Calculated properties

Sb6Se4S2Te3 in P-1 by HSE06+D3 → density 5.754 g/cm³, mean distance to the nearest neighbour 2.682 Å, lattice constant a 7.040 Å, lattice constant b 7.062 Å, lattice constant c 10.22 Å, mean distance from Sb to its 6 nearest neighbours 2.959 Å
monoclinic KAuS3 in No. 15, Cs-on-K substitution (Cs_K), substitution level 1/6 by r2SCAN → lattice constant a 6.393 Å, lattice constant b 12.32 Å, lattice constant c 7.283 Å, mean distance from the doped site to its 5 nearest neighbours 3.454 Å, change in volume per atom 2.520 %
monoclinic LiRuO3 in No. 12, N-on-O substitution (N_O) (site 2 of 2), with 5.56% nitrogen by HSE06 → density of states within about 0.4 eV of the Fermi level 0.111 states/eV per atom
(10-11)-oriented rhombohedral NiCu surface in No. 166, t_film = 8.5 Å by LDA → net moment 0.2 μB per atom
orthorhombic Na3AlAs2 in No. 72, Se-on-As substitution (Se_As), substitution level 1/16 by r2SCAN (remark: doubtful: the moment doesn't fit the electron count, so bands are partly filled on this k-mesh) → net spin moment of the cell 0.523 μB, largest spin moment on one atom 0.034 μB
orthorhombic La3NbO7 in No. 20, W-on-Nb substitution (W_Nb), substitution level 1/4 by PBEsol → net spin moment of the cell 0.998 μB, largest spin moment on one atom 0.335 μB
orthorhombic Nb2MoReS8 in No. 44, Se-on-S substitution (Se_S) (site 3 of 4), substitution level 1/16 by r²SCAN+D3(BJ) (remark: doubtful: the average over energy may be far from the value at the Fermi level itself, and can even change the other way) → density of states within about 0.4 eV of the Fermi level 0.459 states/eV per atom
cubic Ta3Al2C in No. 213, Tl-on-Al substitution (Tl_Al), substitution level 1/16 by PET-OMat-S (machine-learned potential) → substitution energy 2.1 eV
hexagonal SrRh6GeAs3 in No. 187, neutral As antisite on the Rh site (As_Rh) (12-fold site), periodic cell with 33 atoms by r2SCAN → mean outward shift of the defect site's first shell of neighbours 0.044 Å, largest shift of a host atom 0.205 Å
GaBNP in P3m1 by HSE06 → lattice constant a 3.183 Å, lattice constant c 5.353 Å, density 4.436 g/cm³, mean distance to the nearest neighbour 1.773 Å, shortest distance between two atoms 1.576 Å
β-TeO3 by LDA (remark: doubtful: it includes the strain energy of another functional's geometry) → energy of formation -1.2 eV per atom [observed: formation enthalpy -348 kJ/mol, or -0.902 eV/atom (298 K)]
(001)-oriented monoclinic La3InSn3 surface in No. 12, t_film = 14.7 Å by vdW-DF-cx → work function 2.6 eV
rhombohedral Pb3SnO6 in No. 148 by PBEsol → elastic constant C13 56.73 GPa, elastic constant C33 157.1 GPa, elastic constant C44 51.20 GPa, Poisson's ratio (Hill average) 0.294, longitudinal speed of sound in a polycrystal 4.227 km/s, transverse speed of sound in a polycrystal 2.284 km/s
GaSb, (100)-oriented film, around 14 Å in thickness by LDA → work function 4.5 eV
TiTaNbRh in P4mm, (110) surface, 6.7 Å film by mBEEF → density of states within about 0.2 eV of the Fermi level 1.298 states/eV per atom
rhombohedral Al6As5Sb in No. 146, Te-on-Sb substitution (Te_Sb), substitution level 1/4 by HSE06 → computed widest gap near the Fermi level 2.041 eV, computed gap between filled and empty levels 0.000 eV
triclinic Sc14Hf14Ir19Pd2 in No. 1, near pair by PBEsol (remark: doubtful: the cells may differ in a second way, such as a distortion that only some of them made, so their differences needn't come from the stated change) → interaction energy of the pair (negative for attraction) -0.107 eV
(11-20)-oriented hexagonal MnNiSn surface in No. 194, t_film = 8.6 Å by r2SCAN → net moment 1.4 μB per atom
berndtite (SnS2) in No. 164, Li-on-Sn substitution (Li_Sn), with 16.7% lithium by PBEsol+SOC (remark: doubtful: the moment doesn't fit the electron count, so bands are partly filled on this k-mesh) → net spin moment of the cell 2.656 μB, largest spin moment on one atom 0.260 μB, largest orbital moment on one atom, in size 0.007 μB
monoclinic PNO in No. 9 by EV93 → computed widest gap near the Fermi level 5.430 eV, computed gap between filled and empty levels 5.430 eV
UTi2O6 in C2/m, (010) surface, 7.5 Å film by r2SCAN → largest spin moment on one atom 2.046 μB
B2 CoFe, Sb-on-Fe substitution (Sb_Fe), substitution level 1/16 by PBEsol → substitution energy 0.6 eV
NaAg4Cl5 in I4/mmm, (100) surface, 5.8 Å film by PBEsol (remark: doubtful: the cells may differ in a second way, such as a distortion that only some of them made, so their differences needn't come from the stated change) → ionization potential 5.4 eV
(100)-oriented tetragonal MoCo2Pt surface in No. 119, t_film = 3.7 Å by EAM (force field) → surface energy 2.3 J/m²